Calculated properties

According to HSE06 on r2SCAN geometries, a Ga atom (neighbours O at 1.85, 1.91 and 1.96 Å; H at 1.54 Å; nearest metal Zn at 3.19 Å; 1.54 Å from the defect) at interstitial H (charge -1; as H on metal; nearest metals Ga at 1.5 Å, Ga at 3.6 Å, Ga at 3.6 Å and Zn at 3.9 Å) in InGaZnO$_{4}$ in a low-density amorphous state at 4.75 g/cm³ (remark: such values missed their lab check; a learned potential made the glass; usually not the lowest form at this charge) has a quadrupole coupling C_Q of ⁷¹Ga of -32.8 MHz and a field-gradient asymmetry η of 0.34.